According to r2SCAN, the (310) surface of Ga1 La3 O1 (space group Pm3̄m, #221) has an E_vac − E_F of 2.76 eV.

According to r2SCAN, the (105) surface of Mo1 Nb1 Ti1 (space group I4mm, #107) has a surface energy of 2.31 J/m².